Computed values

Formula & Space group & Functional & Remark & Energy relative to the composition-weighted average of Ga$_{3}$Al$_{2}$P$_{5}$ and In$_{3}$Al$_{2}$P$_{5}$ in their Cm forms [meV/atom] \\
\hline
monoclinic ordered In$_{0.4}$Ga$_{0.2}$Al$_{0.4}$P & Cm & PBE+D3(BJ) & doubtful: it includes the strain energy of another functional's geometry & 10.76 \\